## AlN(0001) at an F coverage of 3/4 relative to the outermost Al atoms, recoil ejection of AlF2 from the surface, 18.94 eV recoil along the outward surface normal applied to AlF2 as a unit, bridging ligands included, 3 Al-N and 2 F-Al surface bonds, Al 1.69 Å beneath the topmost atom, 1.00 nm² supercell, T = 0 K, single MD trajectory
r2SCAN molecular dynamics results
AlF2 restoring force (t = 7.31 fs): 7.99 eV/Å
AlF2 restoring force (t = 15.2 fs): 7.76 eV/Å
AlF2 restoring force (t = 23.63 fs): 5.52 eV/Å
AlF2 restoring force (t = 35.3 fs): 3.33 eV/Å
AlF2 restoring force (t = 47.17 fs): 3.26 eV/Å
AlF2 restoring force (t = 60.28 fs): 3.26 eV/Å